Ru self-diffusion along the coincidence interface of Ru(0001) with two sheets of graphene, 13:16 interface supercell, layers twisted by 13.9°, graphene lattice strained -1% and -1% by RPBE+D4 (remark: the same calculation in r2SCAN missed its lab check; an idealized interface; its dispersion energy is unsure) => self-interstitial formation energy E_f^SIA of Ru 3.79 eV